{"compound": "InGa2P2As", "space_group": "P3m1", "system": "P-site Ge (next to 3 Ga and 1 In), 1/8 substitution", "method": "PBEsol", "remark": "doubtful", "ΔE_sub [eV]": 1.19}
{"compound": "LuScPt2Bi2", "space_group": "R3m", "system": "Pt-site Zn (next to 4 Bi, 3 Lu and 1 Sc), 1/8 substitution", "method": "r2SCAN", "ΔE_sub [eV]": 3.44}
{"compound": "MnFeTi2O6", "space_group": "R3", "system": "Co substituting for Mn, 1 in 4", "method": "PBEsol", "ΔE_sub [eV]": 1.03}
{"compound": "ZrSSe", "space_group": "Imma", "system": "Se-site P, 1/8 substitution", "method": "r2SCAN", "ΔE_sub [eV]": 2.37}
{"compound": "ordered AlP0.8As0.2", "space_group": "R3m", "system": "P-site Ge (site 1 of 4), 1/12 substitution", "method": "MACE-MPA-0 (machine-learned potential)", "ΔE_sub [eV]": 1.87}
{"compound": "GaAlN2", "space_group": "P3m1", "system": "C substituting for N (site 6 of 6), 1 in 24", "method": "PBEsol", "ΔE_sub [eV]": 3.90}
{"compound": "6H-ZnS", "space_group": "P6_3mc", "system": "Zn-site Cu (site 2 of 3), 1/18 substitution", "method": "PBE+D3(BJ)", "remark": "doubtful: it includes the strain energy of another functional's geometry", "ΔE_sub [eV]": 1.97}
{"compound": "W2MoSi6", "space_group": "C2/m", "system": "Si-site Al (next to 3 Mo, 5 Si and 2 W), 1/18 substitution", "method": "PBE", "ΔE_sub [eV]": 0.10}
{"compound": "hexagonal GeSb4Te7", "space_group": "P-3m1", "system": "Pb substituting for Sb (site 1 of 2), 1 in 16", "method": "PET-OMAD-S (machine-learned potential)", "remark": "doubtful: it includes the strain energy of another functional's geometry", "ΔE_sub [eV]": -0.39}
{"compound": "TlGaSeTe", "space_group": "P-6m2", "system": "Sb substituting for Te, 1 in 8", "method": "PET-OMat-S+D3(BJ) (machine-learned potential)", "ΔE_sub [eV]": 1.10}
{"compound": "SnS2", "space_group": "I41/amd", "system": "Sb substituting for Sn, 1 in 8", "method": "MACE-MPA-0+D3(BJ) (machine-learned potential)", "ΔE_sub [eV]": 0.94}
{"compound": "ordered AlP0.5As0.5", "space_group": "P3m1", "system": "P-site Se, biaxial ε_∥ = +1.2% on (0001), doping level 1/9", "method": "PBEsol+D3(BJ)", "remark": "doubtful: it includes the strain energy of another functional's geometry", "ΔE_sub [eV]": 0.42}
{"compound": "ordered Hf0.5Zr0.5Se1.5S1.5", "space_group": "Pm", "system": "S-site P (site 3 of 3), 1/12 substitution", "method": "PBE", "remark": "doubtful: it includes the strain energy of another functional's geometry", "ΔE_sub [eV]": 2.32}
{"compound": "BeGeAs2", "space_group": "R3m", "system": "Ge-site Si, 1/7 substitution", "method": "PBEsol", "ΔE_sub [eV]": -0.14}
{"compound": "delafossite CuInO2", "space_group": "R-3m", "system": "Co substituting for In, 1 in 7", "method": "revPBE", "remark": "doubtful: it includes the strain energy of another functional's geometry", "ΔE_sub [eV]": 2.26}
{"compound": "Fe6PtPd", "space_group": "P4/mmm", "system": "Pt-site Ni, 1/4 substitution", "method": "PBE", "ΔE_sub [eV]": 0.58}